- Sr4SbTe2Cl (space group I4/mmm), +2.4% biaxial strain in the (100) plane, other dimensions held: DFT (PBEsol) (remark: without LO-TO splitting) highest zone-center phonon 141 cm-1